Computed values

harmonic transition-state theory on RPBE//rev-vdW-DF2 run on decomposition of chemisorbed or physisorbed CH2CH to surface-bound CH2C and H on Co/Si-terminated CoSi2(110) finished: log10 of the forward rate constant in s⁻¹ at 200 °C = 1.4, log10 of the forward rate constant in s⁻¹ at 300 °C = 3.6, log10 of the forward rate constant in s⁻¹ at 400 °C = 5.2, common logarithm of the rate constant of the back reaction in s⁻¹ per site, at 300 °C and unit coverages = 9.4
harmonic transition-state theory on rev-vdW-DF2 run on the reaction HF* → F* + H* on Co(0001) (remark: this method missed its lab check on barriers) finished: log10 of the forward rate constant in s⁻¹ at 200 °C = 8.1, log10 of the forward rate constant in s⁻¹ at 300 °C = 8.7, log10 of the forward rate constant in s⁻¹ at 400 °C = 9.1, common logarithm of the rate constant of the back reaction in s⁻¹ per site, at 300 °C and unit coverages = 2.5, log10 of the reaction probability per gas-surface collision at 300 °C = -3.4
harmonic transition-state theory on optB88-vdW//rev-vdW-DF2 run on *CH3C(N)NC(CH2)CH2O → *CH3C(N)NC(CH2)CH2 + *O over Cu(111) (remark: the same calculation in rev-vdW-DF2 missed its lab check on barriers) finished: log10 of the forward rate constant in s⁻¹ at 200 °C = 3.0, log10 of the forward rate constant in s⁻¹ at 300 °C = 4.6, log10 of the forward rate constant in s⁻¹ at 400 °C = 5.8, common logarithm of the rate constant of the back reaction in s⁻¹ per site, at 300 °C and unit coverages = 6.8
harmonic transition-state theory on rev-vdW-DF2 run on reaction Al(C2H5)2(Cp)* → Al(C2H5)(Cp)* + C2H5* on Al/Sc-terminated Al3Sc(111) (remark: this method missed its lab check on barriers) finished: log10 of the forward rate constant in s⁻¹ at 200 °C = 8.2, log10 of the forward rate constant in s⁻¹ at 300 °C = 9.1, log10 of the forward rate constant in s⁻¹ at 400 °C = 9.7, common logarithm of the rate constant of the back reaction in s⁻¹ per site, at 300 °C and unit coverages = 7.6, log10 of the reaction probability per gas-surface collision at 300 °C = 0.0